Formula; Space group; Case; Theory; Remark; Result; lab value
KYBiTaO₆; P4mm, #99; -; DFT (LDA); -; hole effective mass mh* harmonically averaged over directions 1.074 mₑ; -
GaAlBN3; P3m1; at 5 GPa; hybrid DFT (HSE06); -; computed direct gap Eg,dir 4.887 eV; -
Li₂SrGa₂; I4/mmm, #139; (001) in-plane biaxial strain of +2%; SCAN; -; "electronic DOS in a window of about ±0.2 eV centered on the Fermi energy 0.297 states/eV per atom; energy relative to the unstrained structure 2.875 meV per atom; average of the two in-plane principal stresses (tension taken as positive) 1.145 GPa"; -
Sc₂InAlN₄; C2/m, #12; uniaxial strain ε = +2.4% along [100]; DFT-PBEsol; -; "energy relative to the unstrained structure 6.792 meV per atom; uniaxial stress σ (positive in tension) 8.243 GPa"; -
LaTiO₃ (lanthanum titanium trioxide); P3m1, #156; -; DFT-PBEsol; -; net magnetic moment μ 0.2 μ_B/atom; LaTiO3 (phase not stated): saturation moment per atom = 0.0014 μB (4.2 K, weak ferromagnet)
SnSi₃; R3, #146; -; DFT (LDA); doubtful: it includes the strain energy of another functional's geometry; enthalpy of formation 0.1 eV/atom; -
zircon-type LuVO4; I41/amd; -; HSEsol; -; computed energy band gap 4.3 eV; band gap = 3.8 eV (single crystal)
Li2NiAlO4; C2/m; -; DFT-PBE; doubtful: it includes the strain energy of another functional's geometry; enthalpy of formation -2.0 eV/atom; -
Al₃PAs₂; Imm2, #44; -; RPBE; without LO-TO splitting; highest Γ-point phonon frequency 409 cm^-1; -
Mg₂SnGeO₆; R3, #146; -; rigid-ion Morse (force field); -; "C44 57.73 GPa; polycrystalline Poisson's ratio ν (Hill average) 0.294; longitudinal wave speed cL in a polycrystal 7.187 km/s; transverse acoustic velocity vT in polycrystalline form 3.884 km/s; θD from the mean sound velocity 586.4 K"; -
PtPdGeSi; Pm; -; AM05; -; electronic DOS in a window of about ±0.2 eV centered on the Fermi energy 0.248 states/eV per atom; -
TaWSe4; C2/m; -; PBE+D3(BJ); doubtful; electronic DOS in a window of about ±0.4 eV centered on the Fermi energy 0.449 states/eV per atom; -
InAsO₄ (indium arsenate); Cmcm, #63; at the lattice parameters of InVO₄; rSCAN; -; computed direct gap Eg,dir 2.517 eV; -
BaIn₂; P4/nmm, #129; uniaxial strain ε = -3% along [110]; PET-OMAD-S (machine-learned potential); -; "energy relative to the unstrained structure 4.181 meV per atom; uniaxial stress σ (positive in tension) -1.389 GPa"; -
HfV₅N₆; P6̄m2, #187; -; DFT-PBE; -; electronic DOS in a window of about ±0.4 eV centered on the Fermi energy 0.410 states/eV per atom; -
Pb₃CdS₄; Pmmm, #47; +2% biaxial (001) strain at constant perpendicular cell length; SevenNet-0 (machine-learned potential); -; "energy relative to the unstrained structure 7.465 meV per atom; average of the two in-plane principal stresses (tension taken as positive) 2.248 GPa"; -